* CsCl-type RhIn (Pm-3m), +1.6% biaxial strain in the (110) plane: HISS average DOS within approximately ±0.2 eV of the Fermi level 0.341 states/eV per atom, mean Fermi velocity ⟨vF⟩ 6.030 10⁵ m/s, energy relative to the unstrained structure 6.050 meV/atom, average in-plane stress (σxx + σyy)/2 (tensile > 0) 3.425 GPa
* TiSeTe (#156), on the lattice of MnSeTe: optB88-vdW average DOS within approximately ±0.2 eV of the Fermi level 0.480 states/eV per atom, mean Fermi velocity ⟨vF⟩ 2.510 10⁵ m/s
* La2AuO2 (I4/mmm), on the lattice of Y2AuO2: DFT (PBEsol) average DOS within approximately ±0.2 eV of the Fermi level 0.342 states/eV per atom, isotropically averaged Drude plasma energy 3.376 eV, in-plane Drude plasma frequency 4.089 eV, free-carrier plasma energy in the c direction 0.865 eV, orientation-averaged ρλ product 21.68 10⁻¹⁶ Ω m², bulk resistivity × MFP, basal plane 14.78 10⁻¹⁶ Ω m²
* CrB-type YSi (Cmcm), -4.5% uniaxial strain along [010]: DFT (r2SCAN) average DOS within approximately ±0.2 eV of the Fermi level 0.477 states/eV per atom, mean Fermi velocity ⟨vF⟩ 4.739 10⁵ m/s, energy relative to the unstrained structure 30.31 meV/atom, axial stress under uniaxial loading (tensile positive) -10.21 GPa
* CaYSe2 (#123): hybrid DFT (HSE06) average DOS within approximately ±0.2 eV of the Fermi level 0.254 states/eV per atom, mean Fermi velocity ⟨vF⟩ 8.703 10⁵ m/s
* Ti6O (Cmmm): WC average DOS within approximately ±0.2 eV of the Fermi level 0.793 states/eV per atom
* ScHf5 (P-62m): DFT-LDA average DOS within approximately ±0.2 eV of the Fermi level 0.696 states/eV per atom
* Nb2CSi (#194): PBEsol+SOC average DOS within approximately ±0.2 eV of the Fermi level 0.352 states/eV per atom
* La2Ir2Au (#71): vdW-DF-cx average DOS within approximately ±0.2 eV of the Fermi level 0.692 states/eV per atom
* Hf2V2C3N (#47): DFT (PBEsol) average DOS within approximately ±0.2 eV of the Fermi level 0.396 states/eV per atom, VRH shear modulus G 190.4 GPa, Young's modulus (Voigt–Reuss–Hill average) 461.8 GPa, Poisson's ratio (Voigt–Reuss–Hill average) 0.213, polycrystalline longitudinal sound velocity 7.225 km/s, polycrystalline transverse sound velocity 4.364 km/s
* Rh4Pt (#87): DFT (PBEsol) average DOS within approximately ±0.2 eV of the Fermi level 1.410 states/eV per atom, VRH shear modulus G 160.8 GPa, Young's modulus (Voigt–Reuss–Hill average) 408.3 GPa, stiffness matrix element C11 484.4 GPa, stiffness matrix element C12 186.9 GPa, stiffness matrix element C13 214.5 GPa
* TaWN (#157): r2SCAN-L average DOS within approximately ±0.2 eV of the Fermi level 0.486 states/eV per atom
* VCu2 (Immm), on the lattice of VNi2: DFT (PBEsol) average DOS within approximately ±0.2 eV of the Fermi level 0.801 states/eV per atom, mean Fermi velocity ⟨vF⟩ 2.644 10⁵ m/s, isotropically averaged Drude plasma energy 4.475 eV, orientation-averaged ρλ product 9.296 10⁻¹⁶ Ω m²
* BaCuZnIn (#160): TM average DOS within approximately ±0.2 eV of the Fermi level 0.730 states/eV per atom, mean Fermi velocity ⟨vF⟩ 4.148 10⁵ m/s
* InAlP2 (#59): DFT (r2SCAN) average DOS within approximately ±0.2 eV of the Fermi level 0.418 states/eV per atom
* CaAg3Al2 (#65): DFT (PBEsol) average DOS within approximately ±0.2 eV of the Fermi level 0.348 states/eV per atom, VRH shear modulus G 42.41 GPa, Young's modulus (Voigt–Reuss–Hill average) 108.8 GPa, isotropically averaged Drude plasma energy 5.444 eV, orientation-averaged ρλ product 14.14 10⁻¹⁶ Ω m², Poisson's ratio (Voigt–Reuss–Hill average) 0.283
* HfNbGe2 (#44): DFT-LDA average DOS within approximately ±0.2 eV of the Fermi level 0.906 states/eV per atom, mean Fermi velocity ⟨vF⟩ 2.622 10⁵ m/s
* V5Si (Cmmm): TM average DOS within approximately ±0.2 eV of the Fermi level 0.920 states/eV per atom
* TiNb2RuN2 (#44): HISS average DOS within approximately ±0.2 eV of the Fermi level 0.300 states/eV per atom
* CrB-type VB, -0.8% uniaxial strain along [010]: hybrid DFT (HSE06) average DOS within approximately ±0.2 eV of the Fermi level 0.207 states/eV per atom, mean Fermi velocity ⟨vF⟩ 4.788 10⁵ m/s, energy relative to the unstrained structure 1.222 meV/atom, axial stress under uniaxial loading (tensile positive) -5.728 GPa
* NiAuIn4 (#123): DFT (PBEsol) average DOS within approximately ±0.2 eV of the Fermi level 0.372 states/eV per atom, isotropically averaged Drude plasma energy 7.053 eV, in-plane Drude plasma frequency 7.231 eV, free-carrier plasma energy in the c direction 6.683 eV, orientation-averaged ρλ product 10.73 10⁻¹⁶ Ω m², bulk resistivity × MFP, basal plane 10.29 10⁻¹⁶ Ω m²
* TaCo (#221): hybrid DFT (HSE06) (remark: not the ground state) average DOS within approximately ±0.2 eV of the Fermi level 0.193 states/eV per atom, spin polarization near the Fermi level 28.72 %, largest on-site spin moment 1.888 Bohr magnetons
* HfTi3C2 (Pm): WC average DOS within approximately ±0.2 eV of the Fermi level 0.634 states/eV per atom
* TaNbAgNi (#99): rSCAN average DOS within approximately ±0.2 eV of the Fermi level 0.736 states/eV per atom, mean Fermi velocity ⟨vF⟩ 2.938 10⁵ m/s
* MnFe2Si (Fm-3m), +1.6% biaxial strain in the (110) plane, other dimensions held: hybrid DFT (HSE06) average DOS within approximately ±0.2 eV of the Fermi level 0.372 states/eV per atom, spin polarization near the Fermi level -32.82 %, largest on-site spin moment 3.813 Bohr magnetons
* GaSe (#194), started as NiAs type: rev-vdW-DF2 average DOS within approximately ±0.2 eV of the Fermi level 0.305 states/eV per atom, mean Fermi velocity ⟨vF⟩ 7.655 10⁵ m/s, energy relative to the P63/mmc phase 187.2 meV/atom
* Ta2SiC (#194), on the lattice of Ta2GaC: revTPSS average DOS within approximately ±0.2 eV of the Fermi level 0.493 states/eV per atom
* AgSn2 (Fm-3m), +0.8% biaxial strain in the (111) plane: DFT (r2SCAN) (remark: doubtful) average DOS within approximately ±0.2 eV of the Fermi level 0.483 states/eV per atom, mean Fermi velocity ⟨vF⟩ 10.78 10⁵ m/s
* CaCdSi (#129): hybrid DFT (HSE06) average DOS within approximately ±0.2 eV of the Fermi level 0.143 states/eV per atom
* Sc2SbBi (P63/mmc), at 4 GPa: DFT (PBEsol) average DOS within approximately ±0.2 eV of the Fermi level 0.241 states/eV per atom
* L12 ZrRh3: DFT (PBEsol) average DOS within approximately ±0.2 eV of the Fermi level 0.877 states/eV per atom, mean Fermi velocity ⟨vF⟩ 4.398 10⁵ m/s
* Ba2CuO3 (#71), -0.5% uniaxial strain along [001]: r2SCAN+rVV10 average DOS within approximately ±0.2 eV of the Fermi level 0.112 states/eV per atom, energy relative to the unstrained structure 0.188 meV/atom, axial stress under uniaxial loading (tensile positive) -0.713 GPa